aqueous [In(NH3)3(OH)(H2O)2]²⁺, octahedral, singlet by ωB97M-V/SMD//B3LYP-D4 with no outer waters → lowest Wiberg bond order from In to ammonia 0.36, highest Wiberg bond order from In to ammonia 0.37, indium–hydroxo Wiberg bond order (WBO) 0.57, In–OH₂ bond order (Wiberg) 0.24
gaseous Ga2(C5H10N)2H4 in the saturated vapor over solid Ga2(C5H10N)2H4 (C5H10N has SMILES C1CC[N-]CC1), 2 formula units per primitive cell of the P21/c molecular crystal by r²SCAN-D4//rev-vdW-DF2 (remark: the same calculation in rev-vdW-DF2 missed its lab check on differences between like compounds; melting and decomposition are ignored; this method overstates metal-organics' vapor pressures, on average over tenfold) → mole fraction at the temperature giving a vapor pressure of 1 Torr 1